DFT results

| Compound | Symmetry | observed | Functional | Remark | Formation enthalpy [eV/atom] |
|---|---|---|---|---|---|
| Al1 B1 N2 | Pmma | - | LDA | doubtful: it includes the strain energy of another functional's geometry | -1.22 |
| Cd3 Pb1 S2 Se2 | Pm | - | PBE | - | -0.55 |
| Ba3 Hf1 O9 Ti2 | Cm | - | PBEsol | - | -3.31 |
| Ti1 W1 | Pmmn | - | PBE | doubtful: it includes the strain energy of another functional's geometry | 0.24 |
| Cu8VO6 | P63cm | - | PBE+U | - | -0.77 |
| Ge2 Pt1 Rb2 | P3̄m1 | - | PET-OMat-S (machine-learned potential) | - | -0.09 |
| Cl6 Sc1 Y1 | R3 | - | r2SCAN | doubtful: it includes the strain energy of another functional's geometry | -2.54 |
| Co7Si4 | P-6m2 | - | rSCAN | doubtful | -0.25 |
| Zn1 Zr2 | I4/mmm | - | PBE | - | -0.18 |
| As6 B1 In3 Y2 | Cm | - | PBE | - | -0.32 |
| Cd1 Hg1 Se4 Zn2 | P3m1 | - | PBEsol | - | -0.49 |
| Ge2 Ir1 Ni1 | P2₁/m | - | PBE | doubtful: it includes the strain energy of another functional's geometry | -0.32 |
| Ir1 K1 O4 Y1 | I4mm | - | SevenNet-l3i5 (machine-learned potential) | - | -1.76 |
| O2 Si1 | P6₂22 | O2 Si1 (α quartz, P3121): formation enthalpy = -911 kJ/mol (298.15 K) | r2SCAN | - | -3.01 |
| ZnGeN2 | Ima2 | - | MS2 | doubtful: it includes the strain energy of another functional's geometry | 0.27 |
| Cd2 Mg1 Se1 Te2 | P3m1 | - | LDA | - | -0.58 |
| C1 Cr1 N1 Ti1 | R3m | - | PBEsol | doubtful: it includes the strain energy of another functional's geometry | -0.83 |
| C2 Si1 Ti1 | P3m1 | - | SCAN | - | -0.23 |
| In2 Li4 Pb1 Sn1 | R3̄m | - | PBE | - | -0.30 |
| Lu1 Nb1 O4 | P4̄m2 | - | PBEsol | - | -3.16 |
| Mg2 O4 Si1 | I4/mmm | Mg2 O4 Si1 (Pnma): formation enthalpy = -2176.9 kJ/mol (single crystal, 298.15 K, HF solution calorimetry) | LDA | - | -2.72 |
| Mo1 N3 Ti2 | P3̄m1 | - | PBE | doubtful: it includes the strain energy of another functional's geometry | -1.25 |
| C1 N2 Nb1 Ta2 | P6̄m2 | - | AM05 | - | -1.12 |
| Tb2NiAs2 | P63/mmc | - | PBE | - | -1.25 |
| InGaSSe | P-6m2 | - | PBE+D3(BJ) | - | -0.56 |
| H1 Na1 O4 S1 | P2₁/c | H1 Na1 O4 S1 (P-1): formation enthalpy = -1.667 eV/atom (298 K) | SCAN | doubtful: it includes the strain energy of another functional's geometry | -1.70 |
| As1 Nb1 Ni2 O7 | Cm | - | PBE+U | - | -1.95 |
| Cu1 O4 Sn3 | P4mm | - | rev-vdW-DF2 | - | -1.21 |
| Ir2 Pd1 Pt3 Si3 | Amm2 | - | MACE-MPA-0 (machine-learned potential) | - | -0.50 |
| P4 S1 Ti2 | P6̄m2 | - | PW91 | - | -0.18 |
| Al1 B5 N6 | Amm2 | - | r2SCAN | doubtful: it includes the strain energy of another functional's geometry | -1.15 |
| H8 Mg1 P2 | P3̄m1 | - | rev-vdW-DF2 | - | 0.43 |